With optB88-vdW, we obtain for CaZn₂O₃ (space group Immm, orthorhombic) an E_f of -2.1 eV atom⁻¹.